Computed values

Crystal; Case; Method; Remark; Thermochemical threshold at 0 K [eV]
gas-phase DEA reaction WClBr3 + e⁻ → WClBr2⁻ + Br; -; B2GP-PLYP-D3(BJ)//ωB97X-D3(BJ); not checked against measurements; 1.54
gas-phase dissociative electron attachment e⁻ + ZnH(vinyl) → Zn(vinyl) + H⁻; -; r2SCAN-D4//ωB97X-D3(BJ); not checked against measurements; 2.65
Co(C2H4)⁻ formation through loss of neutral C2H4 in DEA to gaseous Co(C2H4)2; -; CCSD(T)//ωB97X-D3(BJ); "not checked against measurements; a ground state's spin is unsure"; 1.40
gas-phase dissociative ionization e⁻ + (CH2SiH2)3 → C3H11Si3⁺ (SMILES [CH]1[SiH2]C[SiH2]C[SiH2]1) (rearranged) + H + 2 e⁻; parent molecule: 1,3,5-trisilacyclohexane; ωB97M-V//ωB97X-D3(BJ); not checked against measurements; 9.98
ionizing collision of an electron with a free Ni(O)H molecule producing NiO + H⁺ + 2e; -; CCSD(T)//ωB97X-D3(BJ); "not checked against measurements; a ground state's spin is unsure"; 15.40
gas-phase dissociative electron attachment e⁻ + BF3(NCMe) → BF2(NCMe) + F⁻; NCMe: acetonitrile; r2SCAN-D4//ωB97X-D3(BJ); not checked against measurements; 2.36
the gas-phase dissociative electron attachment e⁻ + MoO2(NH2)2 → MoO2(NH2)⁻ + NH2; -; CCSD(T)//ωB97X-D3(BJ); "not checked against measurements; some of this molecule's thresholds have a large triples correction"; 2.08
polar dissociation of an isolated S(O)H molecule to SO⁺ and H⁻ by electron impact; -; B2GP-PLYP-D3(BJ)//ωB97X-D3(BJ); not checked against measurements; 12.15
the gas-phase dissociative ionization e⁻ + SiHClBr → SiClBr⁺ + H + 2 e⁻; -; ωB97M-V//ωB97X-D3(BJ); not checked against measurements; 11.31
the gas-phase dissociative ionization e⁻ + ScCl2(OEt) → ScCl2 + OEt⁺ (rearranged) + 2 e⁻; -; PBE0-D3(BJ)//ωB97X-D3(BJ); not checked against measurements; 11.37
gas-phase DI channel e⁻ + AlCl(NCO) → 2e⁻ + Al(NCO)⁺ + Cl; -; r2SCAN-D4//ωB97X-D3(BJ); not checked against measurements; 12.24
gas-phase dissociative electron attachment e⁻ + TiCpMe → TiMe + Cp⁻; -; PBE0-D3(BJ)//ωB97X-D3(BJ); not checked against measurements; 2.48
gas-phase dissociative ionization e⁻ + SiEtF2 → SiF2 + C2H5⁺ + 2 e⁻; -; ωB97M-V//ωB97X-D3(BJ); not checked against measurements; 9.45
the gas-phase dissociative electron attachment e⁻ + ReO3 → ReO2⁻ + O; -; B2GP-PLYP-D3(BJ)//ωB97X-D3(BJ); not checked against measurements; 4.29
ionizing collision of an electron with a free ZrBr2 molecule producing ZrBr + Br⁺ + 2e; -; CCSD(T)//ωB97X-D3(BJ); "not checked against measurements; a ground state's spin is unsure"; 16.45
Ru(CO)2⁻ formation through loss of neutral NH3 in DEA to gaseous Ru(CO)2(NH3); -; ωB97M-V//ωB97X-D3(BJ); not checked against measurements; 0.19
the gas-phase dissociative ionization e⁻ + Si(vinyl)Cl → Si(vinyl)⁺ + Cl + 2 e⁻; -; B2GP-PLYP-D3(BJ)//ωB97X-D3(BJ); not checked against measurements; 11.24
the gas-phase dissociative electron attachment e⁻ + ZnHEt → ZnH⁻ + C2H5; -; r2SCAN-D4//ωB97X-D3(BJ); not checked against measurements; 1.87
gas-phase dissociative electron attachment e⁻ + ScCl2(OiPr) → ScCl(OiPr) + Cl⁻; -; PBE0-D3(BJ)//ωB97X-D3(BJ); not checked against measurements; 1.68
gas-phase dissociative ionization e⁻ + Nb(NtBu)H3 → NbH3 + NtBu⁺ (rearranged) + 2 e⁻; -; CCSD(T)//ωB97X-D3(BJ); "not checked against measurements; some of this molecule's thresholds have a large triples correction; a structure keeps a stray imaginary mode"; 12.48
gas-phase dissociative electron attachment e⁻ + GeF4(NHMe2) → GeF3(NHMe2) + F⁻; -; ωB97M-V//ωB97X-D3(BJ); not checked against measurements; 1.95
gas-phase dissociative electron attachment e⁻ + n-Si4H10 → SiH3SiH2SiH2SiH2⁻ + H; parent molecule: tetrasilane; r2SCAN-D4//ωB97X-D3(BJ); not checked against measurements; 1.57
AlH2⁻ formation through loss of neutral NiPr2 in DEA to gaseous AlH2(NiPr2); -; B2GP-PLYP-D3(BJ)//ωB97X-D3(BJ); not checked against measurements; 3.07
gas-phase DI channel e⁻ + SiCl3(O2CH) → 2e⁻ + SiCl2(O2CH)⁺ + Cl; -; r2SCAN-D4//ωB97X-D3(BJ); not checked against measurements; 11.45
gas-phase dissociative electron attachment e⁻ + W(tBu)F5 → WF5 + tBu⁻; -; r2SCAN-D4//ωB97X-D3(BJ); not checked against measurements; 2.07
gas-phase DEA reaction RhO(OH) + e⁻ → Rh(OH) + O⁻; -; PBE0-D3(BJ)//ωB97X-D3(BJ); not checked against measurements; 2.72
the gas-phase dissociative ionization e⁻ + W(OMe)3 → W(OMe)2 + OCH3⁺ (rearranged) + 2 e⁻; -; PBE0-D3(BJ)//ωB97X-D3(BJ); "not checked against measurements; a ground state's spin is unsure"; 10.92
polar dissociation of an isolated ZrH3Cl molecule to ZrH3⁺ and Cl⁻ by electron impact; -; r2SCAN-D4//ωB97X-D3(BJ); not checked against measurements; 9.24
dissociative electron ionisation of an isolated CoCl(CO)2 molecule into CoCl(CO)⁺, neutral CO and 2 outgoing electrons; -; ωB97M-V//ωB97X-D3(BJ); not checked against measurements; 9.59
polar dissociation of an isolated SOCl2 molecule to SOCl⁺ and Cl⁻ by electron impact; -; CCSD(T)//ωB97X-D3(BJ); not checked against measurements; 8.07
gas-phase ion-pair formation e⁻ + GeMeBr → GeMe⁺ + Br⁻ + e⁻; -; CCSD(T)//ωB97X-D3(BJ); not checked against measurements; 7.28
gas-phase dissociative electron attachment e⁻ + InBr3(NHMe2) → InBr2(NHMe2)⁻ + Br; -; ωB97M-V//ωB97X-D3(BJ); not checked against measurements; 0.75